Relaxed structures from a DFT study of Bi on Mg's site in MgZn7Se8 (F-43m)

They can include metastable forms and reference structures, such as a clean host or a free molecule. Learned potentials proposed many of the starting structures, and made any amorphous part.

A periodic cell (BiMg3Se32Zn28, charge +1), relaxed in DD-RSH-CAM:
64
Lattice="0 11.4043 0 -11.4043 0 0 0 0 11.4043" pbc="T T T"
Zn -5.702 0.001 0.007
Zn -2.922 2.924 0.043
Zn -11.398 5.698 0.008
Mg -5.682 5.72 0.003
Zn -8.476 8.479 0.042
Se -4.282 1.433 1.43
Se -1.42 4.282 1.432
Se -9.968 7.119 1.429
Se -7.119 9.981 1.432
Se -7.116 4.286 1.46
Se -4.247 7.155 1.462
Se -9.798 1.604 1.643
Se -1.542 9.859 1.552
Zn -2.894 0.052 2.905
Zn -5.695 2.87 2.865
Zn -0.034 2.927 2.939
Zn -8.533 5.706 2.865
Zn -2.848 5.707 2.859
Zn -11.349 8.508 2.904
Zn -5.695 8.553 2.86
Zn -8.474 11.368 2.937
Se -1.42 1.433 4.295
Se -7.121 1.474 4.281
Se -9.927 4.28 4.282
Se -4.266 4.288 4.277
Se -7.113 7.134 4.277
Se -1.449 7.153 4.258
Se -9.967 9.982 4.294
Se -4.248 9.952 4.258
Zn -11.398 0.002 5.713
Mg -5.681 0.008 5.695
Zn -8.543 2.857 5.721
Zn -2.856 2.867 5.708
Mg -11.392 5.721 5.695
Zn -5.695 5.706 5.706
Zn -8.533 8.545 5.707
Zn -2.848 8.553 5.703
Se -9.973 1.426 7.137
Se -4.27 1.473 7.137
Se -7.12 4.281 7.132
Se -1.449 4.284 7.127
Se -9.927 7.132 7.137
Se -4.265 7.135 7.124
Se -7.117 9.952 7.127
Se -1.42 9.98 7.128
Zn -8.49 0.019 8.501
Zn -11.38 2.912 8.5
Zn -2.855 5.704 8.544
Zn -5.695 8.546 8.543
Zn -0.035 8.477 8.488
Zn -2.923 11.366 8.487
Zn -5.712 2.856 8.558
Zn -8.543 5.69 8.557
Se -1.626 1.601 9.809
Se -9.802 9.776 9.811
Se -4.27 4.278 9.94
Se -7.122 7.131 9.939
Se -7.129 1.426 9.988
Se -9.974 4.273 9.987
Se -1.419 7.117 9.98
Se -4.283 9.982 9.979
Bi -11.357 0.043 11.371
Zn -8.491 2.91 11.395
Zn -2.895 8.506 11.359

A periodic cell (BiMg3Se32Zn28, net moment 1 μB), relaxed in DD-RSH-CAM with forces of up to 0.13 eV/Å left:
64
Lattice="0 11.4043 0 -11.4043 0 0 0 0 11.4043" pbc="T T T"
Zn -8.503 2.896 0.032
Mg -5.66 5.743 0.015
Zn -0.004 5.697 0.021
Zn -5.702 11.393 0.021
Zn -2.955 2.901 0.07
Zn -8.502 8.448 0.068
Zn -2.799 8.599 0.054
Se -1.433 4.265 1.446
Se -7.135 9.965 1.446
Se -1.362 10.04 1.375
Se -4.292 1.407 1.468
Se -7.097 4.304 1.463
Se -9.991 7.107 1.468
Se -4.223 7.177 1.466
Se -9.769 1.633 1.732
Zn -0.04 8.603 2.814
Zn -2.798 11.36 2.817
Zn -5.706 2.86 2.876
Zn -8.54 5.695 2.878
Zn -2.853 5.713 2.87
Zn -5.688 8.546 2.871
Zn -0.058 2.9 2.967
Zn -8.501 11.342 2.964
Se -1.448 7.178 4.239
Se -4.223 9.951 4.239
Se -1.452 1.407 4.309
Se -7.127 1.464 4.3
Se -9.936 4.274 4.301
Se -4.273 4.283 4.287
Se -7.116 7.127 4.289
Se -9.992 9.947 4.308
Zn -8.563 2.837 5.736
Zn -2.861 2.857 5.721
Zn -5.706 5.692 5.723
Mg 0 5.739 5.671
Zn -8.542 8.538 5.721
Zn -2.855 8.545 5.702
Mg -5.661 11.399 5.671
Zn -0.004 11.394 5.719
Se -4.292 1.466 7.137
Se -7.133 4.267 7.145
Se -1.449 4.304 7.11
Se -9.938 7.11 7.138
Se -4.272 7.126 7.131
Se -7.096 9.949 7.111
Se -1.431 9.967 7.149
Se -9.991 1.408 7.153
Zn -0.017 2.898 8.514
Zn -0.059 8.443 8.512
Zn -2.958 11.342 8.509
Zn -8.502 11.381 8.516
Zn -5.728 2.836 8.577
Zn -8.564 5.675 8.575
Zn -2.861 5.691 8.557
Zn -5.707 8.538 8.556
Se -1.728 1.639 9.77
Se -9.766 9.678 9.774
Se -4.291 4.274 9.949
Se -7.128 7.112 9.948
Se -7.14 1.406 10.007
Se -9.992 4.26 10.006
Se -1.453 7.105 10.007
Se -4.293 9.946 10.008
Bi -10.952 0.444 10.964
